Computed values

hydroxylated (001) surface of anatase TiO2 with 4.7 terminal OH groups per nm², surface O atom (bonded to 2 Ti, and to Si of the adsorbate; 1.1 Å below the adsorbate-free surface's top heavy atom) beside intact adsorbed SiF4, areal coverage of 0.78 per square nanometer
functional: PBEsol ΔSCF on r2SCAN+rVV10 geometries
remark: its lab check passed, but had no case like this; the real surface's full reconstruction is left out
O 1s binding energy (referenced to the vacuum level of the adsorbate-free surface, calibrated to one measured line): 536.84 eV
XPS chemical shift of O 1s from the substrate component: 1.15 eV

otherwise H-passivated Si(110) surface, reaction SnCl4(g) → SnCl3* + Cl* (dissociative adsorption) at two top atoms that face each other across a trough (bare Si and bare Si), A = 1.25 nm² per surface cell
functional: rev-vdW-DF2//r2SCAN+rVV10
remark: not checked against measurements
reaction energy ΔE, separated reactants → product: -3.15 eV

gaseous MnO3Cl, name: chlorotrioxomanganese
functional: binary-encounter-Bethe (BEB) theory on G0W0 levels//ωB97X-D3(BJ)
remark: not checked against measurements
rate coefficient for ionization by electron impact (Maxwell–Boltzmann distribution, k_BT_e = 2 eV): 9.6e-17 m³/s
rate coefficient for ionization by electron impact (Maxwell–Boltzmann distribution, k_BT_e = 3 eV): 1.1e-15 m³/s
rate coefficient for ionization by electron impact (Maxwell–Boltzmann distribution, k_BT_e = 5 eV): 9.5e-15 m³/s
rate coefficient for ionization by electron impact (Maxwell–Boltzmann distribution, k_BT_e = 10 eV): 5.9e-14 m³/s

Ru(Me-amd)(CO)2 adsorbed on Ru(10-15) precovered with 17.7 Si per nm², 1.69 nm² cell, Me-amd: N,N'-dimethylacetamidinate
functional: r2SCAN+rVV10//rev-vdW-DF2
remark: the same calculation in rev-vdW-DF2 missed its lab check on clean surfaces; the surface itself rearranges; the layer rearranges into a lower form than its reference; the layer is metastable
formation energy with Ru(s), CH4(g), NH3(g), H2O(g) and H2(g) as reference species: 5.86 eV
change in adsorption energy relative to the clean surface (positive = weaker binding): 1.25 eV

bixbyite Y2O3, Ge_Y-Ge_Y pair, charge +1, spin 1/2, on the Y site with 6 O at a mean 2.28 Å and the Y site with 6 O at a mean 2.28 Å, about C1 symmetry, nucleus: O with 1 Ge at 1.89 Å and 3 Y at 2.37 to 2.47 Å, 1.89 Å from the atom with the most spin
functional: r2SCAN on HSE06 geometries
remark: this charge is never the stable one
¹⁷O nuclear quadrupole coupling e²Qq/h: -4.94 MHz
site spin magnetisation (Voronoi-cell integration): 0.104 electrons

OH-terminated α-cristobalite SiO2(101) with 4.9 single Si-OH groups per nm², band of the O-C stretch of CH3 bonded to O (the 2nd highest in wavenumber of 3 such; one mode per cell) at the reacting site before the step O-Hf(OMe)3* + H2S → O-Hf(OMe)2(SH)* + MeOH (earlier: Hf(OMe)4 monomer binds at O-H and loses OMe as MeOH), in-plane cell area of 1.6 nm²
functional: PBEsol
remark: not checked against measurements; rough, from few k-points
IR intensity per cell summed over both in-plane directions: 210 km/mol

amorphous In-Zn oxide (In:Zn = 1:3), O atom (bonded to 2 In and 1 Zn; 2.92 Å from the defect) at an O vacancy holding one H (charge -1; as H on metal; the missing O was bonded to 3 In and 1 Zn; nearest metals Zn at 1.8 Å, In at 1.9 Å, Zn at 2.0 Å, In at 2.8 Å and In at 3.7 Å)
functional: LAK on r2SCAN geometries
remark: such values missed their lab check; a learned potential made the glass; it may ionize in a larger cell; metals trap two of the electrons, and in HSE06 such forms are almost never as stable as charge +1; includes a lasting rearrangement of the glass
C_Q(¹⁷O): 3.98 MHz

reaction NH2* + O* → NH* + OH* on Al-terminated NiAl(100)
functional: harmonic transition-state theory on rev-vdW-DF2
remark: this method missed its lab check on barriers
log10 of the forward rate constant in s⁻¹ at 200 °C, per site at unit coverages: 0.2
log10 of the forward rate constant in s⁻¹ at 300 °C, per site at unit coverages: 2.4
log10 of the forward rate constant in s⁻¹ at 400 °C, per site at unit coverages: 4.0
lg(k_rev/s⁻¹) at 300 °C, site-normalised, unit coverages: 8.7

C (Fd-3m), N_C-O_C pair, defect charge 0, Cs point symmetry
functional: PBEsol at r2SCAN's lattice
⟨d(O–C)⟩ over 2 C neighbors of the defect O: 1.407 Å
⟨d(N–C)⟩ over 3 C neighbors of the defect N: 1.448 Å

aqueous-phase reaction between S(O)2(OH)(OOH) and SiH(GeH3)3 forming H2SO4 and Si(OH)(GeH3)3, 1 M in pure H2O, no dissociation, no explicit solvent waters
functional: LC-ωPBE-D3(BJ)/SMD//B3LYP-D4
remark: checked against only a few measurements
ΔG_rxn at 25 °C: -422.7 kJ/mol

thermal ALD of ZrSi2 on ZrSi2(021) with Si termination (lattice axes c < a < b), ZrBr4 then SiH2Cl2, doses: 10 Pa for 2 s then 100 Pa for 10 s, with 5 s purges
functional: a mean-field microkinetic model on optB88-vdW//rev-vdW-DF2 (worse than guessing on published processes)
remark: this model missed its lab check; some by-products' volatility is assumed; no growth of ZrSi2, with solid ZrCl3 favoured; that may be false, as this functional puts deposition too far uphill
net Si GPC at 100 °C: 0.00 atoms/nm²
net Zr GPC at 100 °C: 0.00 atoms/nm²
net Si GPC at 200 °C: 0.00 atoms/nm²
net Zr GPC at 200 °C: 0.00 atoms/nm²

amorphous In-Ga-Zn-O (In:Ga:Zn = 2:1:2), O atom (bonded to 3 In and 1 Zn; 2.71 Å from the defect) at an O vacancy holding two H (charge 0; as two H on metals; the missing O was bonded to 3 In and 1 Zn; nearest metals In at 2.0 Å, Zn at 2.1 Å, In at 2.2 Å, In at 2.3 Å and Zn at 3.6 Å)
functional: r2SCAN
remark: such values missed their lab check; a learned potential made the glass
C_Q(¹⁷O): -2.49 MHz
asymmetry parameter η of the electric field gradient tensor: 0.20

aqueous cleavage of the Si-O bond of Si(CH3)2-O in the ring Si(CH3)2O(SiH2O) (a cluster model of a low-k organosilicate) by water (helped by H3PO4), 3 additional explicit water molecules, 1 M etchant, associative mechanism
functional: ωB97M-V/C-PCM//B3LYP-D4
remark: this method missed its lab check; in ωB97M-V/SMD it lies below a neighboring minimum, so is no barrier from that side
Gibbs energy of activation Δ‡G for TS1 measured from the isolated reactants (formation of the Si-O bond, 25 °C): 39.3 kJ/mol

gaseous SbCl2(NiPr2)⁻, doublet, anion of: dichloro(diisopropylamido)antimony
functional: ωB97X-D3(BJ)
Hirshfeld charge on Sb: 0.29 e
net charge on each Cl atom from Hirshfeld population analysis: -0.46 e
summed Hirshfeld atomic charges of the diisopropylamido ligand: -0.36 e
Hirshfeld ρ_s(Sb): 0.77
integrated spin density on each Cl atom (Hirshfeld partitioning): 0.04
stockholder spin population of the NiPr2 ligand: 0.14

a-In-Ga-O (cation ratio In:Ga = 3:1), O atom (neighbours In at 2.11 Å (which has 5 O), In at 2.14 Å (5 O), In at 2.25 Å (5 O), In at 2.55 Å (5 O); 2.35 Å from the defect) at an O vacancy (charge +2; the missing O was bonded to 3 In; nearest metals In at 2.2 Å, In at 2.3 Å, In at 2.4 Å, Ga at 3.6 Å and Ga at 3.8 Å)
functional: r2SCAN
remark: such values missed their lab check; a learned potential made the glass; includes a lasting rearrangement of the glass
C_Q(¹⁷O): 4.27 MHz
asymmetry parameter η of the electric field gradient tensor: 0.61

monoclinic HfO2, S_O-Ti_Hf pair, charge -2, spin 1, on the O site with 3 Hf at a mean 2.08 Å, about C1 symmetry, nucleus: Ti with 6 O at 2.16 to 2.31 Å and 1 S at 2.33 Å, part of the defect and with the most spin
functional: r2SCAN on HSE06 geometries
site spin magnetisation (Voronoi-cell integration): 1.478 electrons

one Si atom on free-standing graphene with a 21.8° tilt boundary of pentagons and heptagons, at the transition state for passing through
functional: r2SCAN+rVV10
remark: bonds of the sheet break open
highest harmonic vibrational frequency of the guest (sheet fixed): 657 cm-1
2nd highest harmonic wavenumber of the guest with the sheet frozen: 490 cm-1
ω_harm of the guest (3rd highest mode, frozen sheet): 325 cm-1

hydroxylated wurtzite ZnO(0001) (5.6 bridging OH/nm²), O atom (bonded to C; 4.7 Å above the adsorbate-free surface's top heavy atom) of intact adsorbed Mo(CO)6, areal coverage of 0.92 per square nanometer
functional: r2SCAN+rVV10
remark: the slab has an unscreened polarization field; a bond of the surface opens
oxygen–carbon bond length: 1.15 Å

zinc-blende ZnS (F-43m), P_S, charge +3, C1 symmetry, further mode above the host's phonon bands: the 2nd highest of 3 calculated, largest on an S with 4 Zn as neighbours
functional: r2SCAN
remark: the defect has a further local mode, which wasn't calculated; the cell may be too small
harmonic vibrational frequency: 393 cm-1

O vacancy near the interface of a Hf0.5Zr0.5O2 and SiO2 bilayer on Si(001), Hf0.5Zr0.5O2 outermost, lower Si(001)/a-SiO2 interface (interface 4), 2.6 Å into the a-SiO2, site bonded to 2 Si
functional: HSE06
remark: one site in one model; a metastable level; includes a wider rearrangement of the stack; not converged with the cell's size; this method missed its lab check; includes rebonding
mass-weighted distortion ΔQ (+2/+1): 17.1 amu^½ Å

pre-reactive complex of the gas-phase protonolysis reaction NiCl2 + HN(CH3)2 -> Ni(N(CH3)2)Cl + HCl, triplet electronic state
functional: PW6B95-D3(BJ)//ωB97X-D3(BJ)
remark: not checked against measurements
ΔH(298 K) relative to separated reactants: -136.3 kJ/mol

HCN on NbSi2(10-12) with Si termination and an Cl precoverage of 3.9 per nm², in-plane cell area 1.53 nm²
functional: optB88-vdW//rev-vdW-DF2
remark: the same calculation in rev-vdW-DF2 missed its lab check on clean surfaces
binding energy to the surface (negative if bound): -2.12 eV
change in adsorption energy relative to the clean surface (positive = weaker binding): 0.00 eV

amorphous Al2O3 on amorphous In3GaZn2O8, O atom (bonded to 3 Al at 1.77 to 1.88 Å; 2.4 Å from the defect's centre; 2.7 Å into the amorphous Al2O3 from the interface) at an O vacancy (charge +2; 3.3 Å into the amorphous Al2O3 from the interface) in a stack
functional: PBEsol ΔSCF on HSE06 geometries
remark: atoms' shifts narrowly missed their lab check; one small model of the interface; includes a wider rearrangement of the stack
XPS binding-energy shift of O 1s from the same atom's defect-free value: 0.92 eV
initial-state O 1s binding energy shift relative to the same atom in the defect-free structure: 1.00 eV
screening part of the defect-induced O 1s core-level shift (same atom, with vs. without the defect): -0.08 eV

c-BN, Si_B-v_N pair, charge +1, spin 1/2, about Cs symmetry, nucleus: B with 3 N at 1.52 to 1.55 Å, with the most spin, mean of 2 alike
functional: PBEsol on HSE06 geometries
isotropic ¹¹B hyperfine coupling constant: 105 MHz
¹¹B anisotropic hyperfine constant b (A∥ = a + 2b): 19.0 MHz
¹¹B quadrupolar coupling constant C_Q: 0.73 MHz
site spin magnetisation (Voronoi-cell integration): 0.261 electrons